Calculated properties

transition-state theory on rev-vdW-DF2//r2SCAN+rVV10 predicts that the reaction HfCp(NMe2)3 → C11H22HfN3* + H* (by C-H scission; HfCp(NMe2)3 = (cyclopentadienyl)tris(dimethylamido)hafnium) at a full inhibitor layer of CF3COOH (bound by CF3COOH → C2OF3* + O* + ½ H2; 3.4 per nm²), less one molecule per cell, on W (110), bare (surface cell area 1.48 nm², p = 10 Pa) (remark: not checked against measurements; a product has no bond to the surface, and might desorb; assumes that the H is carried off; with estimated vibrations) has a log10 of the net rate per site in s⁻¹, ignoring competing reactions (150 °C) of 4.1, a log10 of the net rate per site in s⁻¹, ignoring competing reactions (250 °C) of 4.1 and a log10 of the net rate per site in s⁻¹, ignoring competing reactions (350 °C) of 3.7.

PBEsol gives the band of the O-H stretch of hydrogen-bonded OH bonded to Si (the higher in wavenumber of 2 such; one mode per cell) at the reacting site after the step O-H* + SiPh(OMe)3 → O-SiPh(OMe)2* + MeOH on hydroxylated (101) face of α-cristobalite SiO₂ with 4.9 OH nm⁻² present as single silanols (cell area 1.6 nm²) (remark: not checked against measurements; the product may have lower forms; rough, from few k-points) an infrared intensity (per cell, summed over both in-plane directions) of 1200 km/mol.

rev-vdW-DF2 predicts that Al(N(CH₃)₂)F bound to the Al termination of RuAl(100) (remark: this method missed its lab check) has a formation energy (against Al(s), CH4(g), NH3(g), HF(g) and H2(g)) of -1.22 eV.

B2GP-PLYP-D3(BJ)//ωB97X-D3(BJ) predicts that the gas-phase dissociation InMe2(NC4H8) → InMe2 + NC4H8 (ligand: pyrrolidino) (remark: not checked against measurements) has a bond dissociation energy at 0 K of 2.70 eV.

r2SCAN ΔSCF gives O_F–O_F in alpha-CaF₂ (charge 0, atom: Ca with 2 O at 2.25 to 2.26 Å and 6 F at 2.30 to 2.38 Å, 2.3 Å from the defect) (remark: such values missed their lab check, which had only other elements) a core-level Ca 2p binding-energy shift (relative to the perfect crystal) of -0.98 eV, an initial-state part of the Ca 2p shift (relative to the perfect crystal) of -0.70 eV and a final-state (screening) part of the Ca 2p shift (relative to the perfect crystal) of -0.28 eV.

LAK on r2SCAN geometries predicts that an O atom (bonded to 1 In, 1 Ga and 1 Zn; 3.40 Å from the defect) at an O vacancy holding one H (charge +1; as H on metal; the missing O was bonded to 2 In, 1 Ga and 1 Zn; nearest metals Ga at 1.7 Å, In at 2.1 Å, In at 2.6 Å, Zn at 2.6 Å and Ga at 3.7 Å) in amorphous In-Ga-Zn oxide (In:Ga:Zn = 1:3:2) (remark: such values missed their lab check; a learned potential made the glass) has a quadrupole coupling C_Q of ¹⁷O of 4.68 MHz.

transition-state theory on r2SCAN+rVV10 gives MoCl5 adsorbed on a full inhibitor layer of pivalic acid (bound by tBuCOOH + NH2* → C5H9O2* + NH3; 3.4 per nm²), less one molecule per cell, on amorphous Si₃N₄ surface with 4.3 NH₂ nm⁻² and 4.3 NH nm⁻² (1.16 nm² supercell) (remark: not checked against measurements; one patch of a glass that a learned potential made; the slab has a lower form; with estimated vibrations) a Arrhenius activation energy of molecular desorption (400 °C) of 1.09 eV, a log10 of the prefactor of molecular desorption in s⁻¹ (400 °C) of 19.1, a log10 of the rate constant of molecular desorption in s⁻¹ (250 °C) of 8.5, a log10 of the rate constant of molecular desorption in s⁻¹ (400 °C) of 10.9 and a log10 of the rate constant of molecular desorption in s⁻¹ (550 °C) of 12.4.

RPBE predicts that the silicon adatom on the hafnium/silicon-terminated (001) face of C49-type HfSi₂ (non-reconstructed surface) (remark: the same calculation in r2SCAN missed its lab check on pure metals' adatoms; a lower path may exist; this ideal face wouldn't be stable in equilibrium) has a migration barrier (across [100]) of 1.59 eV and a migration barrier counted from the lowest metastable state on its path (across [100]) of 1.16 eV.